- Pd2SbO6 (space group P42/mnm): DFT-r2SCAN mean Bader basin volume (Pd) 11.3 Å³, mean Bader basin volume (Sb) 9.5 Å³, mean Bader basin volume (O) 11.5 Å³
- ZrGe (space group Pnma): DFT-r2SCAN mean Bader basin volume (Zr) 15.6 Å³, mean Bader basin volume (Ge) 22.0 Å³